Calculated properties

SiO₂(101) (α-cristobalite, 4.9 single silanols/nm²), band of the rock of CH3 bonded to Si (mixed with the antisymmetric Si-C stretch of CH3 bonded to Si; the 4th highest in wavenumber of 4 such; one mode per cell) at the reacting site after the step O-H* + SiMe3Cl → O-SiMe2Cl* + CH4, simulation cell of 1.6 nm² by PBEsol (remark: such values missed their lab check in r2SCAN+rVV10; the product may have lower forms) -> harmonic frequency 675 cm-1
adsorbate-free Si(001)-(2x1), band of the rock of BH2 bonded to two Ge (one mode per cell) at the reacting site after the step BH3(g) → BH2* + H* (at the two atoms of one dimer (bare Ge and bare Ge)), simulation cell of 2.4 nm² by rev-vdW-DF2 (remark: the product may have lower forms) -> harmonic frequency 578 cm-1
β-Si3N4(0001) with 6.0 OH and 6.0 NH per nm², band of the Si-O stretch of OH bonded to Si (mixed with the antisymmetric Si-N stretch of NH bonded to two Si; motion of the slab's own bonds; 15 modes per cell), 1.5 nm² cell by r²SCAN+rVV10 (remark: such values missed their lab check in r2SCAN+rVV10) -> ω_harm (intensity-weighted mean) 930 cm-1, harmonic wavenumber after deuteration (H → D) 826 cm-1
HfO2 (Pca21), vacancy of Hf next to interstitial H, charge -3, C1 symmetry, local vibrational mode: the highest of 2, mainly a stretch of O-H by PBEsol at r²SCAN's lattice -> harmonic vibrational frequency 3575 cm-1
hydroxylated α-Al2O3(0001), with 15.3 bridging OH per nm², band of the symmetric C-H stretch of CH3 bonded to Si (3 modes per cell) at the reacting site after the step O-H* + SiMe3(NMe2) → O-SiMe3* + HNMe2, 1.4 nm² cell by r²SCAN+rVV10 (remark: such values missed their lab check in r2SCAN+rVV10; the product may have lower forms) -> ω_harm (intensity-weighted mean) 2999 cm-1, band position with Morse anharmonic correction 2870 cm-1, harmonic wavenumber after deuteration (H → D) 2155 cm-1
4H-CSi, Mg_Si–Oᵢ complex, 4H polytype, charge -2, C1 symmetry, local vibrational mode: the highest of 2 found about its light atoms, mainly a stretch of C-O by RPBE at r²SCAN's lattice -> harmonic vibrational frequency 1206 cm-1
2H-AlN, Cᵢ center, charge +2, C3v symmetry, local vibrational mode: the only one, mainly a stretch of N-C by RPBE at r²SCAN's lattice -> harmonic vibrational frequency 1955 cm-1
zinc-blende SiGe (F-43m), interstitial B, an ordered alloy, charge -1, Cs symmetry, local vibrational mode: the 4th highest of 5 found about its light atoms, in a phonon gap by r2SCAN (remark: its lab check passed, but had no case like this; the defect has a further local mode, which wasn't calculated; may depend on the cell's size and k-points) -> harmonic vibrational frequency 275 cm-1, harmonic wavenumber ν̃ after ¹¹B → ¹⁰B isotope substitution of the defect boron atom 277 cm-1